anatase TiO2 (space group I4_1/amd), copper at the titanium position, minimum-energy configuration at every charge state
functional: DD-r²SCAN
remark: the supercell may bias an open shell's anisotropy; not checked against measurements
∂E^f/∂ε_biax, (001) plane, tensile ε > 0, q = -2, EF = VBM: -95 meV/%
strain sensitivity of the charged-state formation energy at the VBM, q = -2, uniaxial tensile stress along [100], signed per unit tensile strain: -38 meV/%

aminated (001) monoclinic HfO2 covered by 3.8 bridging NH2 and 3.8 bridging OH per square nanometre, etch step *Hf + *NH2 + HCl(g) → *Hf-Cl + NH3(g) (HCl turning NH2 into NH3), surface unit cell of 1.06 nm²
functional: HSE06-D3(BJ)//r²SCAN+rVV10
remark: not checked against measurements; a better way to the gas may need less; no saddle was found; the barrier from the intact adsorbed state is unknown; the surface is metastable, as it has a lower form
overall energy barrier, desorption included (largest energy rise from any state to any later state): 1.18 eV

dissociation of adsorbed cyclo[C(CHCH)CHCHCHCH] into cyclo[C(CHC)CHCHCHCH]* and H* on Ni(111)
functional: RPBE//rev-vdW-DF2
remark: not checked against measurements
energy of reaction with all species adsorbed separately: 0.02 eV

the gas-phase reaction GeMe2(NMe2)2 → GeMe(NMe2)2 + Me
functional: PBE0-D3(BJ)
BDE at 298 K: 312.1 kJ mol⁻¹
ΔS_rxn at 298 K and 1 bar: 168 J/(mol K)

bare Cu(111), surface Cu atom (bonded to 9 Cu, and to Al of the adsorbate; level with the adsorbate-free surface's top heavy atom; one of 2 alike) beside intact adsorbed AlHMe2, coverage 1.14 per nm²
functional: r²SCAN+rVV10
min. Cu-Cu bond distance: 2.49 Å
d_max(Cu–Cu): 2.55 Å
Cu–Al(ads) bond length: 2.66 Å

CuCl2 in its bulk form (space group C2/m), etch reaction CuCl2(s) + 2 Hhfac(g) → Cu(hfac)2(g) + 2 HCl(g)
functional: r²SCAN+rVV10
overall reaction energy, normalized per atom removed: 1.31 eV

gaseous RuI(CO), name: carbonyliodoruthenium
functional: B2GP-PLYP-D3(BJ)//ωB97X-D3(BJ)
remark: not checked against measurements; a ground state's spin is unsure; probably a little low, as the bonds to iodine come out too short
vertical electron affinity EA_v: 2.57 eV

reaction AlCl3(C2H4)(g) → AlCl3(g) + C2H4(g)
functional: PBE0-D3(BJ)//ωB97X-D3(BJ)
remark: not checked against measurements
BDE at 0 K: 0.61 eV

monoclinic ZrO2 (space group P2_1/c), sulfur at the oxygen position, on O bonded to 3 Zr at 2.09 Å on average, magnetization 1 μB per cell at charge +5 and 0 μB per cell at charge +4, not the lowest-energy form at charge +4
functional: HISS
remark: it has rearranged away from the named sites; one charge is never the lowest (negative U); an unsure charge correction; such values missed their lab check
vertical luminescence energy for conduction-band electron capture, initial defect charge +5: 3.83 eV

gaseous AlH(NiPr2)⁺, singlet, cation of: (diisopropylamido)hydridoaluminium
functional: ωB97X-D3(BJ)
centre-to-ligand Al–H distance: 1.547 Å
internuclear separation R(Al–N): 1.721 Å
H–Al–N angle: 171 deg

wurtzite Al0.67Sc0.33N with Ti on 4.17% of the cation sites and C on 4.17% of the anion sites, single-domain, fully relaxed Al30Sc16Ti2C2N46 supercell, one special quasi-random structure
functional: r²SCAN+rVV10
remark: not checked against measurements
piezoelectric constant e33: 2.70 C/m2
piezoelectric constant e31: -0.74 C/m2
piezoelectric constant e15: -0.21 C/m2
effective piezoelectric stress coefficient e31,f of a clamped film: -2.56 C/m2

splitting of CHCHCHCCH* into CHCHCH* + CHC* on the mixed hafnium/nitrogen-terminated HfN(100) surface
functional: optB88-vdW//rev-vdW-DF2
remark: the same calculation in rev-vdW-DF2 missed its lab check; the program warned about an electronic state
forward barrier Ea,fwd, referenced to the adsorbed reactant: 0.81 eV

bare Ru(0001) surface, bis(ethylcyclopentadienyl)ruthenium adsorbed on a full inhibitor layer of chlorotrimethylsilane (bound by SiMe3Cl → SiC3H8Cl* + ½ H2; 1.9 per nm²), 1.57 nm² periodic slab, gas held at 10 Pa
functional: transition-state theory on optB88-vdW//r²SCAN+rVV10
remark: not checked against measurements; with estimated vibrations
lg θeq for molecular adsorption at 250 °C, with no reactions considered: -1.1

wurtzite AlN (space group P63mc), vacancy of Al next to a vacancy of N, charge +1, spin 1/2, about C1 symmetry, nucleus: N with 4 Al at 1.88 to 1.90 Å, 2.91 Å from the atom with the most spin, the lower in isotropic coupling's size of 2 such
functional: r²SCAN on HSE06 geometries
remark: in a test radical the isotropic part was over 25% off the all-electron value
a_iso(¹⁴N): 4.01 MHz
¹⁴N anisotropic hyperfine constant b (A∥ = a + 2b): 1.93 MHz

amorphous phase of As2Se3, reaction As-As + H2O → As-OH + H-As of one molecule with one As-As bond, at one 2.48 Å bond picked as typical, with the attacked As bonded to 2 Se and 1 As, and the leaving As to 2 Se and 1 As at angles of 87° and 88° to the bond, with the molecule beside it, before it reacts
functional: r²SCAN+rVV10
remark: a learned potential made the glass
distance between the attacked and leaving As atoms: 2.48 Å
separation between the As under attack and the incoming molecule's O: 4.56 Å
distance of the transferred hydrogen atom from the molecule's oxygen atom: 0.98 Å
distance between the leaving As and the transferred H: 3.48 Å

hexagonal La2O3 (space group P-3m1), Al on La's site next to interstitial H, in its lowest form at each charge
functional: r²SCAN
remark: not checked against measurements
(+1/-1) charge transition level above the VBM: 2.82 eV
pressure derivative of the (+1/-1) level position above the valence-band maximum: -3 meV/GPa
pressure coefficient of EC − ε(+1/-1): 5 meV/GPa

zinc-blende Ge0.5Si0.5, nitrogen at an interstitial site, ordered model, q = -1, n_def = 1×10²⁰ cm⁻³, without phonon-carrier scattering
functional: HSE06 (partly with r²SCAN force constants) + T-matrix and Boltzmann transport
remark: the same calculation in r2SCAN missed its lab check on dopants that give free carriers; from a small supercell, whose images affect the defect strongly; the real, disordered material conducts heat much less well
mean defect scattering rate of 0.5 THz phonons: 0.025 ns⁻¹
mean defect scattering rate of 1 THz phonons: 0.49 ns⁻¹
mean defect scattering rate of 1.5 THz phonons: 3.9 ns⁻¹
mean defect scattering rate of 2 THz phonons: 34 ns⁻¹
mean defect scattering rate of 3 THz phonons: 76 ns⁻¹
mean defect scattering rate of 4 THz phonons: 57 ns⁻¹

adsorbed Mo cluster of size n = 5 on W(110), energetically preferred flat adsorption geometry
functional: r²SCAN+rVV10
closest Mo···Mo contact within the cluster: 2.49 Å
nearest-neighbor distance to a surface W atom: 2.45 Å
net atomic charge summed over the cluster, Bader method: -0.35 e
Σm_Hirshfeld over the cluster atoms (spin only): 0.0 μ_B
cluster–substrate binding energy excluding the relaxation of the detached cluster (positive = bound): 20.09 eV

Si(111), with one H on each top Si atom, etch step (*Si)GeHCl2 → *SiCl + GeHCl(g) (GeHCl leaving), 1.15 nm² cell
functional: transition-state theory on RPBE//r²SCAN+rVV10
remark: r2SCAN+rVV10 missed its lab check on barriers; the products lie above the transition state
log10 of the rate constant for crossing the barrier (in s⁻¹) at 25 °C: -8.1
log10 of the rate constant for crossing the barrier (in s⁻¹) at 250 °C: 0.9
log10 of the rate constant for crossing the barrier (in s⁻¹) at 600 °C: 5.8

amorphous InGaZnO4, O atom (neighbours Zn at 1.94 Å (which has 4 O), Zn at 1.98 Å (4 O), Zn at 2.02 Å (5 O), Zn at 2.06 Å (4 O); 3.24 Å from the defect) at an O vacancy holding one H (charge -1; as H on metal; the missing O was bonded to 2 Ga and 1 Zn; nearest metals Ga at 1.9 Å, Zn at 2.5 Å, Ga at 2.9 Å, Ga at 3.1 Å and In at 3.6 Å)
functional: HSE06 ΔSCF on r²SCAN geometries
remark: not checked against measurements; a learned potential made the glass; metals trap two of the electrons, and in HSE06 such forms are almost never as stable as charge +1; includes a lasting rearrangement of the glass; without the cell's charged background, about 0.2 eV higher per unit of positive charge
core-electron binding energy shift ΔCEBE of O 1s from the O mean in the defect-free film: -0.85 eV

dissociation of adsorbed cyclo[CH2CH2CH2CH2CH2CH2] into cyclo[CH2CH2CH2CH2CH2CH]* and H* on Mo(111)
functional: harmonic transition-state theory on RPBE//rev-vdW-DF2
log10(k_rev/s⁻¹) at 300 °C, per site at unit coverages: 7.0
log10 of the reaction probability per incident gas molecule at 300 °C: -11.1

Σ19 (331)[1-10] symmetric tilt grain boundary in L12 Al3Sc
functional: r²SCAN + Landauer transport
remark: this method missed its lab check on pure metals' clean boundaries
specific resistance: 1.67 fΩ m²
R̄: 48.5 %
G/A (Landauer): 0.2899 ×10¹⁵ S/m²

neutral Si atom interacting with a neutral Pd atom in vacuum, lowest state found, referenced to the free atoms
functional: scalar-relativistic PBE0
remark: not checked against measurements
interatomic potential energy U(r) at r = 1.8 Å: -1.677 eV
interatomic potential energy U(r) at r = 2 Å: -2.819 eV

sphalerite ZnSe, nickel at the zinc position, overall spin moment 2 μB when the defect charge is 0, 1 μB when it is -1
functional: DD-r²SCAN
remark: such values missed their lab check
emission bandwidth at 0 K for electron capture by a center of charge 0: 0.15 eV
0 K emission peak width (FWHM) for capture of a VBM hole by the -1 charge state: 0.16 eV

one Ir atom on substrate-free monolayer 1H-WS2 with an isolated O_S point defect in the top S sublayer, where the adatom comes to rest after approaching the upper face
functional: r²SCAN+rVV10
remark: this method missed its lab check
Δz from the sheet mid-plane (positive upward): 2.67 Å

solid C3H6Cl6Si3 (SMILES Cl[Si]1(Cl)C[Si](Cl)(Cl)C[Si](Cl)(Cl)C1), crystalline molecular solid, P-1 symmetry, primitive-cell Z = 2
functional: rev-vdW-DF2
remark: this method missed its lab check on differences between like compounds; melting and decomposition are ignored; this functional's sublimation energies depend on the pseudopotentials
vapour pressure at 25 °C expressed as log₁₀(p/Pa): -2.3
vapour pressure at 75 °C expressed as log₁₀(p/Pa): 0.3
vapour pressure at 125 °C expressed as log₁₀(p/Pa): 2.2
vapour pressure at 175 °C expressed as log₁₀(p/Pa): 3.7
sublimation temperature T_sub at a vapour pressure of 1 mmHg: 396 K

gaseous H2NO, name: aminoxyl radical
functional: ωB97X-D3(BJ)
harmonic frequency 1 of 6 (lowest to highest): 283 cm⁻¹
harmonic frequency 2 of 6 (lowest to highest): 1286 cm⁻¹
harmonic frequency 3 of 6 (lowest to highest): 1431 cm⁻¹
harmonic frequency 4 of 6 (lowest to highest): 1680 cm⁻¹
harmonic frequency 5 of 6 (lowest to highest): 3468 cm⁻¹
harmonic frequency 6 of 6 (lowest to highest): 3599 cm⁻¹

amorphous In-Ga-Zn oxide (In:Ga:Zn = 1:3:2), Ga atom (bonded to 5 O; 3.91 Å from the defect) at an O vacancy holding two H (charge +2; as one H on metal and a hydroxyl; the missing O was bonded to 2 In, 1 Ga and 1 Zn; nearest metals Ga at 1.7 Å, In at 2.2 Å, Zn at 2.6 Å, In at 2.7 Å and Ga at 3.7 Å)
functional: r²SCAN
remark: such values missed their lab check; a learned potential made the glass
⁷¹Ga quadrupolar coupling constant C_Q: -12.7 MHz
EFG asymmetry parameter η: 0.59

wet-etch step in which aqueous HF2⁻ breaks the Ge-Si bond of the SiGe cluster model Ge(SiH3)F2-SiH3, with 3 extra explicit water molecules and 1 M etchant, via an associative route other than the lowest route identified
functional: ωB97M-V/C-PCM//B3LYP-D4
remark: this method missed its lab check; ωB97M-V's barriers for Ge and SiGe are far above those from measured etch rates
free energy of activation ΔG_act (25 °C, max. rise from reactants or any prior minimum): 147.7 kJ mol⁻¹

the aqueous cleavage of the Si-N bond of Si(NHSiH3)2(NH2)-NH2 (a cluster model of silicon nitride) by water (helped by H3PO4), 3 further explicit waters, etchant at 1 mol/L, associative path
functional: ωB97M-V/SMD//B3LYP-D4
remark: this method missed its lab check
electronic energy of the pre-reaction complex with respect to the separated reactants: -70.8 kJ mol⁻¹
electronic energy of the Si–O bond-forming first transition state with respect to the separated reactants: -60.8 kJ mol⁻¹
ΔEel (separated reactants → INT1 adduct): -113.9 kJ mol⁻¹
electronic energy of the second saddle point (2 H transferred) relative to the separated-reactant asymptote: -89.1 kJ mol⁻¹
electronic energy of the addition intermediate Int2 relative to the separated-reactant asymptote: -132.9 kJ mol⁻¹
electronic energy of TS3 (Si–O bond formation) relative to separated reactants: -100.2 kJ mol⁻¹

Te-doped InP (F-43m, 6.25% of P sites substituted, 1.2×10²¹ cm⁻³), without spin-orbit coupling, r2SCAN+rVV10 cell size and shape kept as before doping, periodically spaced neutral dopants
functional: HSE06 on r²SCAN geometries
remark: not checked against measurements; the sampled k-points may miss some valleys
penetration of the Fermi level into the conduction band: 1.073 eV

gas-phase reaction CoCp(C2H4)2 + NH3 → Co(NH2)(C2H4)2 + CpH
functional: transition-state theory on ωB97M(2)//ωB97M-V
remark: not checked against measurements; far from the other functionals; the products need a change of spin; the barrier from the reactants' complex may be much higher
log10 of the effective first-order rate constant in s⁻¹ for 100 Pa of coreactant at 200 °C: -36.9
log10 of the effective first-order rate constant in s⁻¹ for 100 Pa of coreactant at 300 °C: -29.8
log10 of the effective first-order rate constant in s⁻¹ for 100 Pa of coreactant at 400 °C: -24.8